Compound	Symmetry	Functional	Remark	Result
O$_{3}$Ti	Cmcm, no. 63	rev-vdW-DF2	without LO-TO splitting	highest-frequency Γ mode without LO–TO splitting 950 cm^-1
CsInTlBi	R3m	LDA	doubtful: it relaxed to a cell whose proportions differ from the given one's by over 8%	ΔE$_{f}$ -0.2 eV/atom